Simulation summary

We ran DFT-PBEsol on MoTiC (space group P3m1, #156) (remark: doubtful: it includes the strain energy of another functional's geometry) and found that its E_f is -0.50 eV atom⁻¹. When a sheet of TiS3 (space group P21/m) (1 layer) is calculated with MACE-MPA-0+D3(BJ) (machine-learned potential), the E_f is -1.07 eV atom⁻¹.